crystal	case	theory	remark	shift in bulk-based ionization potential from the bare-slab value (averaged over both surfaces) [eV]
a free-standing (010) film of 6 cation layers cut from monoclinic (P21/c) ZrO2	with 2 H2O taken up on each face per 27 Å² cell	one-shot HSE06 on r2SCAN+rVV10 orbitals and geometries	not checked against measurements; sensitive to the arrangement of H	-2.29
Pca2_1 HfO2 (101) slab in vacuum (8 cation layers)	polar axis [001], H2O-covered surfaces (3 H2O/36 Å² each)	one-shot HSE06 on r2SCAN+rVV10 orbitals and geometries	not checked against measurements; it may have no barrier to the lower form; sensitive to the arrangement of H; only metastable	-0.80
Pca2_1 Hf0.5Zr0.5O2 (111) slab in vacuum (5 cation layers)	c-axis polarization, alternating hafnium and zirconium planes, uptake of 2 H2O per face, negative face gaining 1 H⁺ from the positive face, both per 45 Å² cell	one-shot HSE06 on r2SCAN+rVV10 orbitals and geometries	not checked against measurements; sensitive to the arrangement of H	-1.08